1. intermetallic La4MgPd in F-43m: PBEsol enthalpy of formation -0.29 eV atom⁻¹
2. Ca4In2N in I41/amd: PBEsol enthalpy of formation -0.72 eV atom⁻¹
3. Sr2Rh3Ir2B4 in Fddd: r2SCAN enthalpy of formation -0.66 eV atom⁻¹
4. RuOs2GaAlSi3 in P-1: r2SCAN enthalpy of formation -0.52 eV atom⁻¹